[LDA] K₂AgIrCl₆ (potassium silver iridium chloride) (space group #164), +1% uniaxial deformation along [11̄00]: cell volume per atom = 25.0 A^3/atom